Relaxed structures from a DFT study of these cases:
- cleavage on the (01-12) plane of WC (P-6m2); WC-type structure
- the (01-12) surface of WC (P-6m2); WC-type structure

They can include metastable forms, forms that only their symmetry keeps from distorting, and reference structures, such as a clean host or a free molecule. Many lattices were held, and may come from another functional. Learned potentials proposed many of the starting structures, and made any amorphous part.

A slab (13 C and 13 W atoms), relaxed in r2SCAN with the first 8 atoms held:
26
Lattice="2.9118 0 0 0 5.7859 0 0 0 28.2" pbc="T T F"
C 0 2.009 12.017
W 0 4.169 12.429
C 1.456 5.597 13.253
W 1.456 1.971 13.665
C 0 3.398 14.489
W 0 5.559 14.901
C 1.456 1.2 15.725
W 1.456 3.361 16.137
W 1.456 3.561 6.394
C 0 4.978 7.105
W 0 1.372 7.466
C 1.456 2.791 8.291
W 1.456 4.973 8.732
C 0 0.621 9.532
W 0 2.766 9.952
C 1.456 4.198 10.781
W 1.456 0.585 11.196
C 0 4.783 16.942
W 0 1.179 17.387
C 1.456 2.595 18.226
W 1.456 4.734 18.588
C 0 0.384 19.354
W 0 2.555 19.962
C 1.456 3.975 20.594
W 1.456 0.225 21.037
C 0 1.352 21.742

A slab (13 C and 13 W atoms), relaxed in r2SCAN with the first 6 atoms held:
26
Lattice="2.9118 0 0 0 5.7859 0 0 0 27.7" pbc="T T F"
C 1.456 5.597 12.429
W 1.456 1.971 12.841
C 0 3.398 13.665
W 0 5.559 14.077
C 1.456 1.2 14.901
W 1.456 3.361 15.313
C 0 5.384 6.352
W 0 1.46 6.729
C 1.456 2.776 7.577
W 1.456 4.943 7.829
C 0 0.619 8.707
W 0 2.783 9.162
C 1.456 4.217 9.958
W 1.456 0.572 10.357
C 0 2.003 11.199
W 0 4.172 11.605
C 0 4.789 16.145
W 0 1.161 16.545
C 1.456 2.588 17.362
W 1.456 4.761 17.797
C 0 0.4 18.632
W 0 2.547 18.992
C 1.456 3.993 19.854
W 1.456 0.388 20.31
C 0 1.78 21.023
W 0 3.731 21.41

A slab (13 C and 13 W atoms), relaxed in r2SCAN with the first 8 atoms held:
26
Lattice="2.9118 0 0 0 5.7859 0 0 0 29" pbc="T T F"
C 1.456 5.597 12.429
W 1.456 1.971 12.841
C 0 3.398 13.665
W 0 5.559 14.077
C 1.456 1.2 14.901
W 1.456 3.361 15.313
C 0 4.788 16.137
W 0 1.163 16.549
C 0 0.415 7.321
C 1.456 3.022 7.653
W 1.456 5.005 7.977
C 0 0.673 8.76
W 0 2.794 9.04
C 1.456 4.25 9.997
W 1.456 0.587 10.38
C 0 2.016 11.195
W 0 4.172 11.601
C 1.456 2.594 17.379
W 1.456 4.751 17.782
C 0 0.396 18.621
W 0 2.555 19.014
C 1.456 3.993 19.85
W 1.456 0.354 20.268
C 0 1.77 21.084
W 0 3.9 21.448
W 1.456 1.941 22.601

A slab (13 C and 13 W atoms), relaxed in r2SCAN with the first 8 atoms held:
26
Lattice="2.9118 0 0 0 5.7859 0 0 0 28.2" pbc="T T F"
C 0 2.009 12.017
W 0 4.169 12.429
C 1.456 5.597 13.253
W 1.456 1.971 13.665
C 0 3.398 14.489
W 0 5.559 14.901
C 1.456 1.2 15.725
W 1.456 3.361 16.137
W 1.456 3.563 6.394
C 0 4.981 7.105
W 0 1.374 7.465
C 1.456 2.793 8.291
W 1.456 4.975 8.732
C 0 0.623 9.532
W 0 2.768 9.952
C 1.456 4.2 10.781
W 1.456 0.586 11.196
C 0 4.764 16.935
W 0 1.183 17.371
C 1.456 2.569 18.251
W 1.456 4.708 18.584
C 0 0.318 19.181
W 0 2.511 20.065
C 1.456 4.001 20.667
W 0 5.59 21.005
C 1.456 1.289 21.211

A slab (13 C and 13 W atoms), relaxed in r2SCAN with the first 6 atoms held:
26
Lattice="2.9118 0 0 0 5.7859 0 0 0 27.7" pbc="T T F"
C 1.455 5.597 12.429
W 1.455 1.971 12.841
C 2.911 3.398 13.665
W 2.911 5.559 14.077
C 1.455 1.2 14.901
W 1.455 3.361 15.313
C 1.455 0.269 6.077
W 2.911 1.368 6.782
C 1.455 2.915 7.525
W 1.455 4.956 7.853
C 2.911 0.586 8.698
W 2.911 2.795 9.145
C 1.455 4.221 9.966
W 1.455 0.579 10.362
C 2.911 2.002 11.195
W 2.911 4.17 11.61
C 2.911 4.792 16.161
W 2.911 1.157 16.541
C 1.455 2.597 17.336
W 1.455 4.757 17.835
C 2.911 0.395 18.627
W 2.911 2.539 18.922
W 1.455 0.547 20.374
W 1.455 3.566 20.937
C 2.911 1.968 21.085
C 2.911 4.978 21.086

A slab (13 C and 13 W atoms), relaxed in r2SCAN with the first 8 atoms held:
26
Lattice="2.9118 0 0 0 5.7859 0 0 0 29" pbc="T T F"
C 1.456 5.597 12.429
W 1.456 1.971 12.841
C 0 3.398 13.665
W 0 5.559 14.077
C 1.456 1.2 14.901
W 1.456 3.361 15.313
C 0 4.788 16.137
W 0 1.163 16.549
C 1.456 1.701 7.331
C 1.456 3.016 7.387
W 1.456 5.134 7.92
C 0 0.567 8.884
W 0 2.762 9.085
C 1.456 4.197 9.896
W 1.456 0.572 10.409
C 0 2.029 11.196
W 0 4.152 11.591
C 1.456 2.587 17.401
W 1.456 4.737 17.776
C 0 0.397 18.554
W 0 2.554 19.085
C 1.456 3.983 19.885
W 1.456 0.35 20.156
W 0 4.131 21.538
W 0 1.39 22.122
C 1.456 5.598 22.264

A slab (13 C and 13 W atoms, net moment 0.9 μB), relaxed in r2SCAN with the first 8 atoms held:
26
Lattice="2.9118 0 0 0 5.7859 0 0 0 28.2" pbc="T T F"
C 0 2.009 12.017
W 0 4.169 12.429
C 1.456 5.597 13.253
W 1.456 1.971 13.665
C 0 3.398 14.489
W 0 5.559 14.901
C 1.456 1.2 15.725
W 1.456 3.361 16.137
W 1.456 3.557 6.398
C 0 4.987 7.091
W 0 1.371 7.47
C 1.456 2.786 8.294
W 1.456 4.972 8.731
C 0 0.622 9.532
W 0 2.772 9.954
C 1.456 4.199 10.78
W 1.456 0.585 11.197
C 0 4.764 16.936
W 0 1.183 17.371
C 1.456 2.57 18.25
W 1.456 4.709 18.584
C 0 0.321 19.182
W 0 2.513 20.063
C 1.456 4.003 20.668
W 0 5.591 21.006
C 1.456 1.292 21.211

A slab (13 C and 13 W atoms, net moment 0.7 μB), relaxed in r2SCAN with the first 8 atoms held:
26
Lattice="2.9118 0 0 0 5.7859 0 0 0 28.2" pbc="T T F"
C 0 2.009 12.017
W 0 4.169 12.429
C 1.456 5.597 13.253
W 1.456 1.971 13.665
C 0 3.398 14.489
W 0 5.559 14.901
C 1.456 1.2 15.725
W 1.456 3.361 16.137
W 1.457 3.558 6.398
C 0.001 4.987 7.092
W 0.001 1.37 7.468
C 1.457 2.785 8.294
W 1.456 4.972 8.732
C 0.001 0.621 9.531
W 0.001 2.771 9.953
C 1.456 4.199 10.78
W 1.457 0.586 11.197
C 0 4.765 16.936
W 0.001 1.183 17.371
C 1.454 2.57 18.249
W 1.456 4.71 18.584
C 2.91 0.321 19.183
W 0.029 2.512 20.06
C 1.467 4.002 20.667
W 2.857 5.592 21.007
C 1.46 1.292 21.211

A slab (26 C and 26 W atoms, net moment 1.5 μB), relaxed in r2SCAN with the first 16 atoms held:
52
Lattice="0 5.7859 0 -5.8236 0 0 0 0 28.2" pbc="T T F"
C -2.911 2.009 12.017
C 0 2.009 12.017
W -2.911 4.169 12.429
W 0 4.169 12.429
C -4.367 5.597 13.253
C -1.455 5.597 13.253
W -4.367 1.971 13.665
W -1.455 1.971 13.665
C -2.911 3.398 14.489
C 0 3.398 14.489
W -2.911 5.559 14.901
W 0 5.559 14.901
C -4.367 1.2 15.725
C -1.455 1.2 15.725
W -4.367 3.361 16.137
W -1.455 3.361 16.137
W -4.367 3.557 6.399
W -1.455 3.557 6.399
C -2.911 4.988 7.091
C 0 4.988 7.091
W -2.911 1.371 7.469
W 0 1.371 7.469
C -4.367 2.785 8.294
C -1.455 2.785 8.294
W -4.367 4.972 8.731
W -1.455 4.972 8.731
C -2.911 0.62 9.531
C 0 0.62 9.531
W -2.911 2.771 9.954
W 0 2.771 9.954
C -4.367 4.199 10.78
C -1.455 4.199 10.78
W -4.367 0.585 11.197
W -1.455 0.585 11.197
C -2.911 4.765 16.936
C 0 4.765 16.936
W -2.911 1.184 17.371
W 0 1.184 17.371
C -4.367 2.571 18.25
C -1.455 2.571 18.25
W -4.367 4.71 18.584
W -1.455 4.71 18.584
C -2.911 0.322 19.181
C 0 0.322 19.181
W -2.911 2.517 20.061
W 0 2.517 20.061
C -4.367 4.006 20.666
C -1.455 4.006 20.666
W -2.911 5.596 21.006
W 0 5.596 21.006
C -4.367 1.295 21.209
C -1.455 1.295 21.209

A slab (26 C and 26 W atoms), relaxed in r2SCAN with the first 14 atoms held:
52
Lattice="0 5.7859 0 -5.8236 0 0 0 0 28.6" pbc="T T F"
C -4.368 5.597 12.429
C -1.456 5.597 12.429
W -4.368 1.971 12.841
W -1.456 1.971 12.841
C -2.912 3.398 13.665
C 0 3.398 13.665
W -2.912 5.559 14.077
W 0 5.559 14.077
C -4.368 1.2 14.901
C -1.456 1.2 14.901
W -4.368 3.361 15.313
W -1.456 3.361 15.313
C -2.912 4.788 16.137
C 0 4.788 16.137
C -4.368 0.337 6.046
W -2.829 1.335 6.79
W -0.082 1.335 6.79
C -4.368 2.842 7.488
C -1.456 2.912 7.525
W -4.367 4.918 7.823
W -1.456 4.979 7.929
C -5.816 0.596 8.714
C -2.919 0.596 8.714
W -5.818 2.784 9.135
W -2.917 2.784 9.135
C -4.368 4.21 9.943
C -1.456 4.216 9.96
W -4.368 0.576 10.359
W -1.456 0.581 10.37
C -5.823 2.005 11.195
C -2.913 2.005 11.195
W -5.821 4.173 11.608
W -2.914 4.173 11.607
W -2.912 1.166 16.552
W 0 1.161 16.553
C -4.369 2.576 17.354
C -1.454 2.575 17.354
W -4.363 4.762 17.78
W -1.46 4.762 17.78
C -2.912 0.383 18.656
C 0 0.378 18.669
W -2.912 2.536 18.997
W 0 2.518 19.001
C -4.409 3.949 19.642
C -1.415 3.948 19.642
W -4.344 0.318 20.396
W -1.479 0.318 20.396
C 0 1.697 21.128
C -2.912 1.81 21.066
W -4.325 3.27 21.407
W -1.499 3.27 21.407
C -2.912 4.837 21.622

A slab (26 C and 26 W atoms), relaxed in r2SCAN with the first 16 atoms held:
52
Lattice="0 5.7859 0 -5.8236 0 0 0 0 28.2" pbc="T T F"
C -2.912 2.009 12.017
C 0 2.009 12.017
W -2.912 4.169 12.429
W 0 4.169 12.429
C -4.368 5.597 13.253
C -1.456 5.597 13.253
W -4.368 1.971 13.665
W -1.456 1.971 13.665
C -2.912 3.398 14.489
C 0 3.398 14.489
W -2.912 5.559 14.901
W 0 5.559 14.901
C -4.368 1.2 15.725
C -1.456 1.2 15.725
W -4.368 3.361 16.137
W -1.456 3.361 16.137
W -4.368 3.566 6.394
W -1.457 3.567 6.394
C -2.912 4.985 7.106
C 0 4.984 7.106
W -2.912 1.376 7.466
W -0.001 1.376 7.466
C -4.368 2.794 8.292
C -1.456 2.794 8.292
W -4.368 4.976 8.732
W -1.456 4.976 8.732
C -2.912 0.624 9.533
C 0 0.624 9.532
W -2.912 2.768 9.951
W 0 2.768 9.951
C -4.368 4.201 10.783
C -1.456 4.201 10.783
W -4.368 0.584 11.195
W -1.457 0.584 11.195
C -2.911 4.777 16.944
C -0.002 4.778 16.945
W -5.822 1.162 17.375
W -2.912 1.174 17.369
C -4.375 2.59 18.225
C -1.429 2.586 18.229
W -4.377 4.746 18.577
W -1.464 4.726 18.6
C -2.9 0.393 19.27
C -0.01 0.391 19.329
W -0.018 2.537 19.882
W -2.937 2.559 19.934
C -4.412 3.949 20.588
C -1.51 3.894 20.696
W -2.998 5.45 21.02
W -0.006 5.309 21.06
C -3.569 1.567 21.677
C -4.676 0.888 21.979

A slab (26 C and 26 W atoms, net moment 1.4 μB), relaxed in r2SCAN with the first 16 atoms held:
52
Lattice="5.8236 0 0 2.9118 5.7859 0 0 0 28.2" pbc="T T F"
C 2.912 2.009 12.017
C 5.824 2.009 12.017
W 2.912 4.169 12.429
W 5.824 4.169 12.429
C 4.368 5.597 13.253
C 7.28 5.597 13.253
W 1.456 1.971 13.665
W 4.368 1.971 13.665
C 2.912 3.398 14.489
C 5.824 3.398 14.489
W 2.912 5.559 14.901
W 5.824 5.559 14.901
C 1.456 1.2 15.725
C 4.368 1.2 15.725
W 4.368 3.361 16.137
W 7.28 3.361 16.137
W 4.368 3.556 6.398
W 7.28 3.556 6.398
C 2.912 4.987 7.091
C 5.824 4.987 7.091
W 2.912 1.369 7.468
W 5.824 1.369 7.468
C 1.456 2.785 8.294
C 4.368 2.785 8.294
W 4.368 4.971 8.731
W 7.28 4.971 8.731
C 2.912 0.619 9.531
C 5.824 0.619 9.531
W 2.912 2.77 9.953
W 5.824 2.77 9.953
C 4.368 4.199 10.78
C 7.28 4.199 10.78
W 1.456 0.585 11.196
W 4.368 0.585 11.196
C 2.912 4.766 16.936
C 5.824 4.766 16.936
W 2.912 1.185 17.371
W 5.824 1.185 17.371
C 1.456 2.573 18.25
C 4.368 2.573 18.25
W 4.368 4.712 18.584
W 7.28 4.712 18.584
C 2.912 0.324 19.181
C 5.824 0.324 19.181
W 2.912 2.522 20.061
W 5.824 2.522 20.061
C 4.368 4.01 20.666
C 7.28 4.01 20.666
W 2.912 5.6 21.006
W 5.824 5.6 21.006
C 1.456 1.298 21.208
C 4.368 1.298 21.208

A slab (26 C and 26 W atoms), relaxed in r2SCAN with the first 16 atoms held:
52
Lattice="5.8236 0 0 2.9118 5.7859 0 0 0 28.2" pbc="T T F"
C 2.912 2.009 12.017
C 5.824 2.009 12.017
W 2.912 4.169 12.429
W 5.824 4.169 12.429
C 4.368 5.597 13.253
C 7.28 5.597 13.253
W 1.456 1.971 13.665
W 4.368 1.971 13.665
C 2.912 3.398 14.489
C 5.824 3.398 14.489
W 2.912 5.559 14.901
W 5.824 5.559 14.901
C 1.456 1.2 15.725
C 4.368 1.2 15.725
W 4.368 3.361 16.137
W 7.28 3.361 16.137
C 4.368 2.406 6.55
C 7.279 5.381 6.64
C 4.368 5.549 6.686
W 2.963 3.898 6.896
W 5.772 3.897 6.897
W 2.932 1.08 7.378
W 5.804 1.08 7.378
C 1.456 2.741 8.069
W 7.28 4.949 8.842
W 4.368 4.891 8.865
C 2.922 0.652 9.486
C 5.814 0.653 9.486
W 2.899 2.785 9.92
W 5.836 2.784 9.919
C 4.368 4.178 10.829
C 7.279 4.17 10.817
W 1.456 0.597 11.195
W 4.368 0.61 11.188
C 2.911 4.776 16.942
C 5.824 4.778 16.941
W 2.913 1.173 17.37
W 5.822 1.163 17.379
C 1.437 2.583 18.22
C 4.373 2.593 18.226
W 4.372 4.738 18.591
W 7.286 4.73 18.592
C 2.901 0.385 19.273
C 5.826 0.397 19.327
W 5.828 2.538 19.883
W 2.951 2.566 19.933
C 4.439 3.948 20.644
C 7.298 3.901 20.64
W 5.901 5.439 21.023
W 2.909 5.324 21.058
C 3.533 1.556 21.689
C 4.667 0.904 21.965
